Simulation summary

La2ScSbO7 (space group Imma, orthorhombic), evaluated at temperature T = 600 K / DFT-r2SCAN / frequency below which heat is carried (50%) 60 cm-1 / frequency below which heat is carried (90%) 298 cm-1
Zn3BeS4 (space group R3m, rhombohedral), evaluated at temperature T = 600 K / DFT-r2SCAN / frequency below which heat is carried (50%) 55 cm-1 / frequency below which heat is carried (90%) 132 cm-1
ZnNi2O4 (space group I4_1/a, tetragonal), evaluated at temperature T = 600 K / r2SCAN+U / frequency below which heat is carried (50%) 79 cm-1 / frequency below which heat is carried (90%) 223 cm-1
KHoBeF6 (space group P2_1/m, monoclinic), evaluated at temperature T = 300 K / DFT-r2SCAN / frequency below which heat is carried (50%) 57 cm-1 / frequency below which heat is carried (90%) 316 cm-1
EuBi2O4Cl (space group P4/mmm, tetragonal), evaluated at temperature T = 600 K / DFT-r2SCAN / frequency below which heat is carried (50%) 64 cm-1 / frequency below which heat is carried (90%) 327 cm-1
La2ZnS4 (space group Pnma, orthorhombic), evaluated at temperature T = 300 K / r2SCAN+rVV10 / frequency below which heat is carried (50%) 31 cm-1 / frequency below which heat is carried (90%) 98 cm-1
CuAu-ordered GaAs0.5P0.5 (space group P-4m2, tetragonal), evaluated at temperature T = 300 K / DFT-r2SCAN / frequency below which heat is carried (50%) 56 cm-1 / frequency below which heat is carried (90%) 114 cm-1
lead sulphide (PbS) (space group Pnma, orthorhombic), evaluated at temperature T = 300 K / r2SCAN+rVV10 / frequency below which heat is carried (50%) 37 cm-1 / frequency below which heat is carried (90%) 165 cm-1
Ba2MgSeO6 (space group Fm-3m, cubic), evaluated at temperature T = 300 K / DFT-r2SCAN / frequency below which heat is carried (50%) 71 cm-1 / frequency below which heat is carried (90%) 145 cm-1
Zn2BeO3 (space group Imm2, orthorhombic), evaluated at temperature T = 600 K / DFT-r2SCAN / frequency below which heat is carried (50%) 87 cm-1 / frequency below which heat is carried (90%) 262 cm-1
Hf5Te4 (space group I4/m, tetragonal), evaluated at temperature T = 300 K / DFT-r2SCAN / frequency below which heat is carried (50%) 40 cm-1 / frequency below which heat is carried (90%) 106 cm-1
Al2Se3 (space group Cc), at 600 K / DFT-r2SCAN / frequency below which heat is carried (50%) 36 cm-1 / frequency below which heat is carried (90%) 109 cm-1
Cd3O2S (space group Cc, monoclinic), evaluated at temperature T = 300 K / DFT-r2SCAN / frequency below which heat is carried (50%) 36 cm-1 / frequency below which heat is carried (90%) 109 cm-1
Cu2MgSiSeS3 (space group Cm, monoclinic), evaluated at temperature T = 300 K / DFT-r2SCAN / frequency below which heat is carried (50%) 35 cm-1 / frequency below which heat is carried (90%) 79 cm-1
CuSeO4·H2O (space group P-1, triclinic), evaluated at temperature T = 300 K / DFT-r2SCAN / frequency below which heat is carried (50%) 52 cm-1 / frequency below which heat is carried (90%) 154 cm-1
ZnAl2Te2Se2 (space group C2, monoclinic), evaluated at temperature T = 600 K / r2SCAN+rVV10 / frequency below which heat is carried (50%) 39 cm-1 / frequency below which heat is carried (90%) 78 cm-1
FeGaIrO6 (space group P-31c, trigonal), evaluated at temperature T = 300 K / r2SCAN+U / frequency below which heat is carried (50%) 65 cm-1 / frequency below which heat is carried (90%) 180 cm-1
BaHfSi3O9 (space group P-6c2, hexagonal), evaluated at temperature T = 300 K / DFT-r2SCAN / frequency below which heat is carried (50%) 48 cm-1 / frequency below which heat is carried (90%) 280 cm-1
SrCaCuO3 (space group C2/m, monoclinic), evaluated at temperature T = 600 K / DFT-r2SCAN / frequency below which heat is carried (50%) 79 cm-1 / frequency below which heat is carried (90%) 253 cm-1
Ge2S5 (space group P-1), at 300 K / r2SCAN+rVV10 / frequency below which heat is carried (50%) 25 cm-1 / frequency below which heat is carried (90%) 86 cm-1
lithium calcium hexafluoroaluminate (LiCAF), evaluated at temperature T = 300 K / DFT-r2SCAN / frequency below which heat is carried (50%) 71 cm-1 / frequency below which heat is carried (90%) 179 cm-1
Ba2P7Cl (space group P2_1/m, monoclinic), evaluated at temperature T = 300 K / r2SCAN+rVV10 / frequency below which heat is carried (50%) 34 cm-1 / frequency below which heat is carried (90%) 111 cm-1
CuScSe2 (space group C2/m), at 300 K / DFT-r2SCAN / frequency below which heat is carried (50%) 38 cm-1 / frequency below which heat is carried (90%) 114 cm-1
Li3GdP2 (space group P-3m1, trigonal), evaluated at temperature T = 600 K / DFT-r2SCAN / frequency below which heat is carried (50%) 56 cm-1 / frequency below which heat is carried (90%) 220 cm-1